First-principles data

Formula; Space group; System; Method; Remark; Specific surface energy [J/m²]
Au1 Cu1 Rh2 Sc4; R-3m; (10-10) surface, 5.3 Å slab; HSE06 hybrid DFT; doubtful: it includes the strain energy of another functional's geometry; 1.51
K1 O4 Rb2 Tc1; I-4; (100) surface, 12.7 Å slab; r2SCAN meta-GGA; -; 0.25
Hf2 N4 Ti1 Zr1; R-3m; (11-20) surface, 6.3 Å slab; r2SCAN+rVV10; -; 3.20
Ti5Au2Al; I4/mmm; (100) surface, 8.0 Å film; r2SCAN meta-GGA; -; 1.84
SrCaF2; R-3m; (11-20) surface, 12.3 Å film; DFT-LDA; doubtful: it includes the strain energy of another functional's geometry; 0.77
Ba1 Cs2 I4; C2/m; (010) surface, 7.6 Å slab; HSE06 hybrid DFT; -; 0.19
Al4 Rh1 Ru3; I4/mmm; (100) surface, 8.4 Å slab; r2SCAN+D3(BJ); -; 2.87
Co6 Ge6 Ta1; P6/mmm; (10-11) surface, 7.5 Å slab; PET-OMat-S (machine-learned potential); -; 1.39
Cd4 Hg1 Se1 Te4; Imm2; (100) surface, 6.8 Å slab; r2SCAN+SOC; doubtful: it includes the strain energy of another functional's geometry; 0.27
O6 Ti1 Zr2; P42/mnm; (100) surface, 7.1 Å slab; DFT (PBEsol); -; 1.10
Ge2 Ru1 W1; Fm-3m; (110) surface, 8.6 Å slab; HSE06 hybrid DFT; doubtful: it includes the strain energy of another functional's geometry; 1.12
Co1 Si1 Y1; P4/nmm; (100) surface, 7.8 Å slab; PET-OMat-S (machine-learned potential); -; 1.41
Ag1 Se3 Sn2; Immm; (010) surface, 5.7 Å slab; DFT (PBEsol); -; 0.23
Sr2TiPtO6; I4/m; (100) surface, 8.2 Å film; r2SCAN meta-GGA; -; 1.45
cuprite dicopper oxide; -; (311) surface, 5.1 Å slab; vdW-DF2; doubtful: it includes the strain energy of another functional's geometry; 0.65
Na2LiRhH6; Fm-3m; (110) surface, 7.6 Å film; LAK; doubtful: it includes the strain energy of another functional's geometry; 0.61
Fe2 Ni4 Pt1; Cm; (010) surface, 3.9 Å slab; PET-OMat-S (machine-learned potential); -; 2.24
Ag3 Ru1 Sc4; P4/mmm; (110) surface, 11.5 Å slab; r2SCAN meta-GGA; -; 1.40
SrTiO3 (strontium titanium oxide); R-3; (11-20) surface, 8.0 Å slab; rev-vdW-DF2; doubtful: it includes the strain energy of another functional's geometry; 0.74
Ag1 Ni3 Sn3; Cm; (010) surface, 10.2 Å slab; WC; doubtful: it includes the strain energy of another functional's geometry; 1.33
In1 Mg1 Sc2; Pmmm; (110) surface, 7.7 Å slab; r2SCAN+SOC; -; 1.15
Cl2 Li1; P-1; (100) surface, 10.5 Å slab; BLYP+D3; doubtful: it includes the strain energy of another functional's geometry; 0.26
Au1 Hf1 Pt2; P4/mmm; (110) surface, 4.9 Å slab; r2SCAN meta-GGA; -; 1.36
Mo1 Ru1; C2; (100) surface, 3.5 Å slab; r2SCAN meta-GGA; -; 2.79